DFT results

OFR2 predicts that Ba₂SrNa [Cmmm, #65] (using the Ba₂SrCa cell parameters) has a density of states N(E) averaged over approximately E_F ± 0.2 eV of 1.308 states/eV per atom.